HSE06 on r²SCAN geometries run on amorphous InGaZnO4 quenched at 270 K/ps, O atom (bonded to 2 Ga; 3.86 Å from the defect) at an O vacancy holding one H (charge -1; as H on metal; the missing O was bonded to 1 In, 1 Ga and 1 Zn; nearest metals Zn at 1.5 Å, Ga at 2.0 Å, In at 2.8 Å, In at 3.2 Å and Ga at 3.3 Å) (remark: such values missed their lab check; a learned potential made the glass; it may ionize in a larger cell; metals trap two of the electrons, and in HSE06 such forms are almost never as stable as charge +1) finished: quadrupole coupling C_Q of ¹⁷O = -6.25 MHz